Crystal & Case & Functional & Remark & Result \\
\hline
bare W(110) & reaction Mo(NtBu)2(NMe2)2 → Mo(NtBu)2(NMe2)* + NMe2* (Mo(NtBu)2(NMe2)2 = bis(tert-butylimido)bis(dimethylamido)molybdenum) at a full inhibitor layer of aniline (bound by aniline → C6H6N* + ½ H2; 2.7 per nm²), 1.48 nm² cell, gas at 10 Pa & transition-state theory on rev-vdW-DF2//r2SCAN+rVV10 & not checked against measurements; with estimated vibrations & log10 of the rate constant of the reaction from the adsorbed state in s⁻¹ (250 °C) -14.1 \\
amorphous HfO$_2$ surface with an OH density of 6.7 nm⁻² & reaction C4H11O3Si* + H2O → Si(nBu)(OH)3 + OH* at a full inhibitor layer of butyltrihydroxysilane (bound by Si(nBu)(OH)3 + OH* → SiC4H11O3* + H2O; 4.2 per nm²), A = 1.19 nm², P = 10 Pa & transition-state theory on HSE06-D3(BJ)//r2SCAN+rVV10 & r2SCAN+rVV10 missed its lab check on layers' densities and losses; a higher saddle may lie on the way; a lower path may exist; one patch of a glass that a learned potential made; the loss may only thin the layer; the reference surface relaxed to a lower form & log10 of the net rate per site in s⁻¹, ignoring competing reactions (150 °C) -5.3; log10 of the net rate per site in s⁻¹, ignoring competing reactions (250 °C) -3.1; log10 of the net rate per site in s⁻¹, ignoring competing reactions (350 °C) -2.4; log10 of the net rate per site in s⁻¹, ignoring competing reactions (450 °C) -2.0 \\
model SiOCH: methylated a-SiO$_2$, 2.8 Si-CH$_3$ nm⁻², 1.4 OH nm⁻² & triisobutylaluminium adsorbed on a full inhibitor layer of (dimethylamino)trimethylsilane (bound by SiMe3(NMe2) + H* → SiC3H9* + C2H7N; 0.7 per nm²), 1.45 nm² periodic slab model & transition-state theory on HSE06-D3(BJ)//r2SCAN+rVV10 & not checked against measurements; one patch of a glass that a learned potential made; the slab may have a lower form; with estimated vibrations & Arrhenius activation energy of molecular desorption (250 °C) 0.87 eV; log10 of the rate constant of molecular desorption in s⁻¹ (150 °C) 9.1; log10 of the rate constant of molecular desorption in s⁻¹ (250 °C) 11.1; log10 of the rate constant of molecular desorption in s⁻¹ (350 °C) 12.4 \\
bare TiN(100) surface & H2 adsorbed on a full inhibitor layer of benzotriazole (bound by benzotriazole → C6H4N3* + ½ H2; 5.0 per nm²), A = 1.78 nm², P = 10 Pa & transition-state theory on r2SCAN+rVV10 & this method missed its lab check on layers' densities and losses & log10 of the equilibrium fractional coverage by the intact molecule, ignoring reactions (250 °C) -8.9 \\
bare Ru(0001) & reaction MoO2Cl2 → MoOCl2* + O* at a full inhibitor layer of butanal (bound by butanal → C4H7O* + ½ H2; 3.8 per nm²), 1.57 nm² cell & r2SCAN+rVV10 & an unconfirmed saddle; the inhibitors move aside, over an unknown barrier & Bader charge of the reacting Mo atom at the transition state 1.90 e; Bader charge of the reacting O atom at the transition state -0.96 e \\